crystal; case; functional; remark; result
amorphous Al2O3 with 7.2 OH per nm²; "reaction MoCl5 → MoCl4* + Cl* at a full inhibitor layer of pinacolborane (bound by HBpin + H* → BC6H12O2* + H2; 2.7 per nm²), less one molecule per cell,, 1.11 nm² cell, gas at 10 Pa"; transition-state theory on optB88-vdW//r2SCAN+rVV10; "not checked against measurements; from a constrained structure, not a true saddle; one patch of a glass that a learned potential made; the product can fall back, so it assumes a further step that takes 1 s; the slab has a lower form; with estimated vibrations"; "log10 of net reaction events per site per second at 250 °C, disregarding competing reactions -6.4; log10 of net reaction events per site per second at 400 °C, disregarding competing reactions -8.1; log10 of net reaction events per site per second at 550 °C, disregarding competing reactions -9.1"
clean (110) facet of Mo; "reaction MoF6 → MoF5* + F* at a full inhibitor layer of butylphosphonic acid (bound by BuPO3H2 → PC4H10O3* + ½ H2; 5.9 per nm²), at a gas pressure of 10 Pa, in a 1.54 nm² simulation cell"; transition-state theory on optB88-vdW//r2SCAN+rVV10; "not checked against measurements; a structure isn't fully relaxed; each molecule is taken to wait as the bound ion; from a constrained structure, not a true saddle; its electronic state is in doubt; the adsorbed precursor is ionized, so this holds only at about one per cell; the final products' energy is unknown; the inhibitors move aside, over an unknown barrier; with estimated vibrations"; "log10 of net reaction events per site per second at 250 °C, disregarding competing reactions -49.6; log10 of net reaction events per site per second at 400 °C, disregarding competing reactions -37.1; log10 of net reaction events per site per second at 550 °C, disregarding competing reactions -30.1"
clean (0001) facet of Ru; "reaction Hf(NMe2)4 → C8H23HfN4* + H* (by C-H scission; Hf(NMe2)4 = tetrakis(dimethylamido)hafnium) at a full inhibitor layer of (dimethylamino)dimethyl(octyl)silane (bound by SiMe2(nOct)(NMe2) → SiC12H28N* + ½ H2; 1.9 per nm²), less one molecule per cell,, at a gas pressure of 10 Pa, in a 1.57 nm² simulation cell"; transition-state theory on r2SCAN+rVV10; "not checked against measurements; an unconfirmed saddle; assumes that the H is carried off; the inhibitors move aside, over an unknown barrier; the reference layer relaxed to a lower form; with estimated vibrations"; "log10 of net reaction events per site per second at 150 °C, disregarding competing reactions 1.0; log10 of net reaction events per site per second at 250 °C, disregarding competing reactions -0.4; log10 of net reaction events per site per second at 350 °C, disregarding competing reactions -1.4"
H-terminated Si(110) (one H per top-layer Si atom); reaction Mo(CO)6 → Mo(CO)5* + CO, at a gas pressure of 10 Pa, in a 1.25 nm² simulation cell; transition-state theory on rev-vdW-DF2//r2SCAN+rVV10; this method missed its lab check on sticking probabilities; "log10 of net reaction events per site per second at 150 °C, disregarding competing reactions -14.5; log10 of net reaction events per site per second at 250 °C, disregarding competing reactions -11.6; log10 of net reaction events per site per second at 350 °C, disregarding competing reactions -9.6; log10 of net reaction events per site per second at 450 °C, disregarding competing reactions -8.2"
clean tungsten-terminated WC(0001); "reaction Ru(tmm)(CO)3 → C7H5O3Ru* + H* (by C-H scission; Ru(tmm)(CO)3 = tricarbonyl(trimethylenemethane)ruthenium) at a full inhibitor layer of aniline (bound by aniline → C6H6N* + ½ H2; 3.4 per nm²), less one molecule per cell,, at a gas pressure of 10 Pa, in a 0.88 nm² simulation cell"; transition-state theory on r2SCAN+rVV10; "not checked against measurements; the layer has a lower form; with estimated vibrations"; "log10 of net reaction events per site per second at 150 °C, disregarding competing reactions 4.2; log10 of net reaction events per site per second at 250 °C, disregarding competing reactions 4.2; log10 of net reaction events per site per second at 350 °C, disregarding competing reactions 4.1"
clean (110) facet of W; "reaction HfCp(NMe2)3 → C11H22HfN3* + H* (by C-H scission; HfCp(NMe2)3 = (cyclopentadienyl)tris(dimethylamido)hafnium) at a full inhibitor layer of butanethiol (bound by BuSH → C4H9S* + ½ H2; 6.1 per nm²), at a gas pressure of 10 Pa, in a 1.48 nm² simulation cell"; transition-state theory on rev-vdW-DF2//r2SCAN+rVV10; "not checked against measurements; from a constrained structure, not a true saddle; the final products' energy is unknown; with estimated vibrations"; "log10 of net reaction events per site per second at 150 °C, disregarding competing reactions -107.0; log10 of net reaction events per site per second at 250 °C, disregarding competing reactions -87.9; log10 of net reaction events per site per second at 350 °C, disregarding competing reactions -74.9"
a-HfO2 (F coverage: 6.7 nm⁻²); reaction Hf(MeCp)2Me(OMe) → Hf(MeCp)2(OMe)* + Me* (Hf(MeCp)2Me(OMe) = methoxo(methyl)bis(methylcyclopentadienyl)hafnium), at a gas pressure of 10 Pa, in a 1.19 nm² simulation cell; transition-state theory on HSE06-D3(BJ)//r2SCAN+rVV10; "r2SCAN+rVV10 missed its lab check on sticking probabilities; a lower path may exist; crowded by its periodic images; one patch of a glass that a learned potential made; the product can fall back, so it assumes a further step that takes 1 s; the slab has a lower form"; "log10 of net reaction events per site per second at 150 °C, disregarding competing reactions -4.6; log10 of net reaction events per site per second at 250 °C, disregarding competing reactions -3.6; log10 of net reaction events per site per second at 350 °C, disregarding competing reactions -3.2; log10 of net reaction events per site per second at 450 °C, disregarding competing reactions -4.6"
clean (111) facet of Cu; "reaction [C2H3O2]* + CoCp(CO)2 → [C2H3O2]Co(C5H5)(CO)* + CO (CoCp(CO)2 = dicarbonyl(cyclopentadienyl)cobalt) at a full inhibitor layer of acetic acid (bound by AcOH → C2H3O2* + ½ H2; 6.7 per nm²), at a gas pressure of 10 Pa, in a 1.48 nm² simulation cell"; transition-state theory on r2SCAN+rVV10; "not checked against measurements; its electronic state is in doubt; with estimated vibrations"; "log10 of net reaction events per site per second at 150 °C, disregarding competing reactions -16.3; log10 of net reaction events per site per second at 250 °C, disregarding competing reactions -13.3; log10 of net reaction events per site per second at 350 °C, disregarding competing reactions -11.2"
bare Co(0001); reaction Mo(PhEt)2 → Mo(PhEt)* + PhEt* (Mo(PhEt)2 = bis(ethylbenzene)molybdenum), 1.47 nm² cell, gas at 10 Pa; transition-state theory on optB88-vdW//r2SCAN+rVV10; "r2SCAN+rVV10 missed its lab check on sticking probabilities; a structure isn't fully relaxed; crowded by its periodic images; from a constrained structure, not a true saddle; the adsorbed molecule has a nearly broken bond; with estimated vibrations"; "log10 of net reaction events per site per second at 150 °C, disregarding competing reactions 4.2; log10 of net reaction events per site per second at 250 °C, disregarding competing reactions 4.1; log10 of net reaction events per site per second at 350 °C, disregarding competing reactions 4.1; log10 of net reaction events per site per second at 450 °C, disregarding competing reactions 4.0"
amorphous Si3N4 bearing 4.3 fluorine atoms and 4.3 NH groups per square nanometer; reaction N-H* + Hf(NEtMe)4 → N-Hf(NEtMe)3* + HNEtMe (Hf(NEtMe)4 = tetrakis(ethylmethylamido)hafnium), at a gas pressure of 10 Pa, in a 1.16 nm² simulation cell; transition-state theory on optB88-vdW//r2SCAN+rVV10; "r2SCAN+rVV10 missed its lab check on sticking probabilities; crowded by its periodic images; its edge-sharing tetrahedra may be unusually reactive; one patch of a glass that a learned potential made; the slab has a lower form; with estimated vibrations"; "log10 of net reaction events per site per second at 150 °C, disregarding competing reactions 4.1; log10 of net reaction events per site per second at 250 °C, disregarding competing reactions 3.8; log10 of net reaction events per site per second at 350 °C, disregarding competing reactions 2.9; log10 of net reaction events per site per second at 450 °C, disregarding competing reactions 2.0"
pristine TiN(100); "reaction HfCl4 → HfCl3* + Cl* at a full inhibitor layer of pyridine (bound by pyridine → C5H4N* + ½ H2; 4.5 per nm²), at a gas pressure of 10 Pa, in a 1.78 nm² simulation cell"; transition-state theory on optB88-vdW//r2SCAN+rVV10; "not checked against measurements; from a constrained structure, not a true saddle; other bonds change too; the inhibitors move aside, over an unknown barrier; the product can fall back, so it assumes a further step that takes 1 s; the top may be a constrained point on the way into the layer; the top may be too high; with estimated vibrations"; log10 of net reaction events per site per second at 150 °C, disregarding competing reactions -18.0
methylated amorphous SiO2 (a model of SiOCH), with 2.8 Si-CH3 and 1.4 OH per nm², carrying the product of O-H* + Mo(NMe2)4 → O-Mo(NMe2)3* + HNMe2; reaction Mo(NMe2)3* + H2 → MoH(NMe2)2* + HNMe2, 1.45 nm² cell, gas at 10 Pa; transition-state theory on optB88-vdW//r2SCAN+rVV10; "not checked against measurements; a bond of the adsorbed molecule is much longer than in the gas; a structure isn't fully relaxed; one patch of a glass that a learned potential made; the reference surface isn't in its lowest form; the reference surface relaxed to a lower form; the slab may have a lower form"; "log10 of net reaction events per site per second at 150 °C, disregarding competing reactions -11.0; log10 of net reaction events per site per second at 250 °C, disregarding competing reactions -8.5; log10 of net reaction events per site per second at 350 °C, disregarding competing reactions -6.8; log10 of net reaction events per site per second at 450 °C, disregarding competing reactions -5.6"
clean (111) facet of Ir; "reaction [C5H14NSi]* + MoO2Cl2 → Cl* + [C5H14NSi]MoO2Cl* at a full inhibitor layer of (dimethylamino)trimethylsilane (bound by SiMe3(NMe2) → SiC5H14N* + ½ H2; 1.9 per nm²), at a gas pressure of 10 Pa, in a 1.59 nm² simulation cell"; transition-state theory on rev-vdW-DF2//r2SCAN+rVV10; "not checked against measurements; an unconfirmed saddle; the product can fall back, so it assumes a further step that takes 1 s; with estimated vibrations"; "log10 of net reaction events per site per second at 250 °C, disregarding competing reactions -15.1; log10 of net reaction events per site per second at 400 °C, disregarding competing reactions -14.7; log10 of net reaction events per site per second at 550 °C, disregarding competing reactions -14.5"
bare β-Mo2N(001); "reaction Hf(NMe2)4 → C8H23HfN4* + H* (by C-H scission, on the surface's metal atoms; Hf(NMe2)4 = tetrakis(dimethylamido)hafnium), at a gas pressure of 10 Pa, in a 1.44 nm² simulation cell"; transition-state theory on r2SCAN+rVV10; "this method missed its lab check on sticking probabilities; assumes that the H is carried off; its electronic state is in doubt; r2SCAN+rVV10's magnetism here may be an artefact; the slab has a lower form"; "log10 of net reaction events per site per second at 150 °C, disregarding competing reactions 4.1; log10 of net reaction events per site per second at 250 °C, disregarding competing reactions 4.1; log10 of net reaction events per site per second at 350 °C, disregarding competing reactions 4.0; log10 of net reaction events per site per second at 450 °C, disregarding competing reactions 4.0"
amorphous MoO3 with 4.1 OH/nm² (model of the native oxide on Mo); "reaction Ru(tmm)(CO)3 → Ru(tmm)(CO)2* + CO (Ru(tmm)(CO)3 = tricarbonyl(trimethylenemethane)ruthenium) at a full inhibitor layer of 3-hexyne (bound by hexyne + H* → C6H11*; 2.7 per nm²), at a gas pressure of 10 Pa, in a 1.46 nm² simulation cell"; transition-state theory on HSE06-D3(BJ)//r2SCAN+rVV10; "not checked against measurements; an unconfirmed saddle; one patch of a glass that a learned potential made; with estimated vibrations"; log10 of net reaction events per site per second at 350 °C, disregarding competing reactions -12.8
hydroxylated wurtzite ZnO(0001) (5.6 bridging OH/nm²); reaction O-H* + HfCp(NMe2)3 → O-Hf(C5H5)(NMe2)2* + HNMe2 (HfCp(NMe2)3 = (cyclopentadienyl)tris(dimethylamido)hafnium), at a gas pressure of 10 Pa, in a 1.08 nm² simulation cell; transition-state theory on rev-vdW-DF2//r2SCAN+rVV10; "this method missed its lab check on sticking probabilities; a lower path may exist; a lower, reacted state exists; includes a rearrangement of the surface; other bonds change too; the adsorbed molecule has a nearly broken bond; the polar slab has an unscreened field"; "log10 of net reaction events per site per second at 150 °C, disregarding competing reactions 4.1; log10 of net reaction events per site per second at 250 °C, disregarding competing reactions 4.1; log10 of net reaction events per site per second at 350 °C, disregarding competing reactions 4.0; log10 of net reaction events per site per second at 450 °C, disregarding competing reactions 4.0"
clean (111) facet of Rh; "reaction MoO2Cl2 → MoOCl2* + O* at a full inhibitor layer of (dimethylamino)trimethylsilane (bound by SiMe3(NMe2) → SiC5H14N* + ½ H2; 2.0 per nm²), at a gas pressure of 10 Pa, in a 0.99 nm² simulation cell"; transition-state theory on rev-vdW-DF2//r2SCAN+rVV10; "not checked against measurements; its electronic state is in doubt; r2SCAN+rVV10's magnetism here may be an artefact; the inhibitors move aside, over an unknown barrier; the product can fall back, so it assumes a further step that takes 1 s; with estimated vibrations"; "log10 of net reaction events per site per second at 250 °C, disregarding competing reactions -3.9; log10 of net reaction events per site per second at 400 °C, disregarding competing reactions -4.5; log10 of net reaction events per site per second at 550 °C, disregarding competing reactions -6.0"
Cu2O(100) with 5.6 bridging OH per nm² (a model of copper's native oxide), carrying the product of O-H* + WF6 → O-WF5* + HF; reaction WF5* + H2 → WHF4* + HF, 1.43 nm² cell, gas at 10 Pa; transition-state theory on optB88-vdW//r2SCAN+rVV10; "not checked against measurements; the path was followed in a higher electronic state"; "log10 of net reaction events per site per second at 150 °C, disregarding competing reactions -17.1; log10 of net reaction events per site per second at 250 °C, disregarding competing reactions -13.4; log10 of net reaction events per site per second at 350 °C, disregarding competing reactions -10.9; log10 of net reaction events per site per second at 450 °C, disregarding competing reactions -9.1"
adsorbate-free (111) surface of CoSi2 whose outermost trilayer is Si-Co-Si; "reaction Hf(NMe2)4 → C8H23HfN4* + H* (by C-H scission; Hf(NMe2)4 = tetrakis(dimethylamido)hafnium) at a full inhibitor layer of butanethiol (bound by BuSH → C4H9S* + H*; 3.6 per nm²), less one molecule per cell,, at a gas pressure of 10 Pa, in a 1.10 nm² simulation cell"; transition-state theory on rev-vdW-DF2//r2SCAN+rVV10; "not checked against measurements; assumes that the H is carried off; other bonds change too; with estimated vibrations"; "log10 of net reaction events per site per second at 150 °C, disregarding competing reactions -14.3; log10 of net reaction events per site per second at 250 °C, disregarding competing reactions -13.3; log10 of net reaction events per site per second at 350 °C, disregarding competing reactions -12.5"
bare TaN(100), cubic phase, distorted; "reaction Hf(NMe2)4 → C8H23HfN4* + H* (by C-H scission, on the surface's metal atoms; Hf(NMe2)4 = tetrakis(dimethylamido)hafnium) at a full inhibitor layer of aniline (bound by aniline → C6H6N* + ½ H2; 3.9 per nm²), at a gas pressure of 10 Pa, in a 1.54 nm² simulation cell"; transition-state theory on r2SCAN+rVV10; "not checked against measurements; a product has no bond to the surface, and might desorb; from a constrained structure, not a true saddle; its electronic state is in doubt; the ideal slab's distortion is peculiar to this cell; with estimated vibrations"; "log10 of net reaction events per site per second at 150 °C, disregarding competing reactions -29.4; log10 of net reaction events per site per second at 250 °C, disregarding competing reactions -25.5; log10 of net reaction events per site per second at 350 °C, disregarding competing reactions -22.8"
hydroxylated rutile SnO2(110) carrying 4.7 terminal OH per nm² and 4.7 bridging OH per nm²; reaction O-H* + HfCl4 → O-HfCl3* + HCl, at a gas pressure of 10 Pa, in a 1.29 nm² simulation cell; transition-state theory on HSE06-D3(BJ)//r2SCAN+rVV10; "r2SCAN+rVV10 missed its lab check on sticking probabilities; sensitive to the slab's thickness"; "log10 of net reaction events per site per second at 150 °C, disregarding competing reactions 2.5; log10 of net reaction events per site per second at 250 °C, disregarding competing reactions 3.9; log10 of net reaction events per site per second at 350 °C, disregarding competing reactions 4.1; log10 of net reaction events per site per second at 450 °C, disregarding competing reactions 4.0"
OH-terminated a-WO3 (4.1 OH/nm²) as a model for tungsten native oxide; "reaction MoCl5 → MoCl4* + Cl* at a full inhibitor layer of acetic acid (bound by AcOH + OH* → C2H3O2* + H2O; 3.4 per nm²), less one molecule per cell,, at a gas pressure of 10 Pa, in a 1.46 nm² simulation cell"; transition-state theory on HSE06-D3(BJ)//r2SCAN+rVV10; "not checked against measurements; a higher saddle may lie on the way; an unconfirmed saddle; one patch of a glass that a learned potential made; the product can fall back, so it assumes a further step that takes 1 s; with estimated vibrations"; "log10 of net reaction events per site per second at 250 °C, disregarding competing reactions -1.1; log10 of net reaction events per site per second at 400 °C, disregarding competing reactions -3.8; log10 of net reaction events per site per second at 550 °C, disregarding competing reactions -5.6"
hydroxylated m-ZrO2(-111) with 4.5 bridging OH/nm²; "reaction O-H* + MoO2Cl2 → O-MoO2Cl* + HCl at a full inhibitor layer of butanethiol (bound by BuSH + OH* → C4H9S* + H2O; 3.0 per nm²), at a gas pressure of 10 Pa, in a 1.33 nm² simulation cell"; transition-state theory on r2SCAN+rVV10; "not checked against measurements; from a constrained structure, not a true saddle; the products lie above the transition state; the separated products may be too high; with estimated vibrations"; "log10 of net reaction events per site per second at 250 °C, disregarding competing reactions 1.3; log10 of net reaction events per site per second at 400 °C, disregarding competing reactions 3.8"
OH-covered wurtzite CoO(0001) (5.7 bridging OH/nm²) as a model for the native oxide on Co; reaction O-H* + Ru(PhEt)(Et-chd) → O-Ru(PhEt)(Et-chd·H)* (Ru(PhEt)(Et-chd) = (1-ethyl-1,4-cyclohexadiene)(ethylbenzene)ruthenium), at a gas pressure of 10 Pa, in a 1.40 nm² simulation cell; transition-state theory on r2SCAN+rVV10; "this method missed its lab check on sticking probabilities; a lower path may exist; crowded by its periodic images; the product can fall back, so it assumes a further step that takes 1 s; with estimated vibrations"; "log10 of net reaction events per site per second at 150 °C, disregarding competing reactions -7.7; log10 of net reaction events per site per second at 250 °C, disregarding competing reactions -8.9; log10 of net reaction events per site per second at 350 °C, disregarding competing reactions -9.7; log10 of net reaction events per site per second at 450 °C, disregarding competing reactions -10.2"
a-TiO2 at 4.1 OH nm⁻² with surface-bound O-MoO2(acac)* from the MoO2(acac)2 + O-H* ligand-exchange step with Hacac elimination; reaction MoO2(acac)* + H2 → MoHO2* + Hacac, at a gas pressure of 10 Pa, in a 1.46 nm² simulation cell; transition-state theory on HSE06-D3(BJ)//r2SCAN+rVV10; "not checked against measurements; a higher saddle may lie on the way; one patch of a glass that a learned potential made; the precursor's own reaction is doubtful"; "log10 of net reaction events per site per second at 150 °C, disregarding competing reactions -14.9; log10 of net reaction events per site per second at 250 °C, disregarding competing reactions -11.1; log10 of net reaction events per site per second at 350 °C, disregarding competing reactions -8.7; log10 of net reaction events per site per second at 450 °C, disregarding competing reactions -7.0"
Si0.5Ge0.5(100) with OH on the Si end and H on the Ge end of each dimer, placed on alternate sides of the row; "reaction O-[C3H9Si]* + Ru(EtCp)2 → O-Ru(EtCp)* + [C3H9Si]EtCp (Ru(EtCp)2 = bis(ethylcyclopentadienyl)ruthenium) at a full inhibitor layer of (dimethylamino)trimethylsilane (bound by SiMe3(NMe2) + H* → SiC3H9* + C2H7N; 3.3 per nm²), less one molecule per cell,, at a gas pressure of 10 Pa, in a 1.22 nm² simulation cell"; transition-state theory on rev-vdW-DF2//r2SCAN+rVV10; "not checked against measurements; from a constrained structure, not a true saddle; one random arrangement of the alloy; the final products' energy is unknown; with estimated vibrations"; "log10 of net reaction events per site per second at 150 °C, disregarding competing reactions -54.4; log10 of net reaction events per site per second at 250 °C, disregarding competing reactions -44.4; log10 of net reaction events per site per second at 350 °C, disregarding competing reactions -37.6"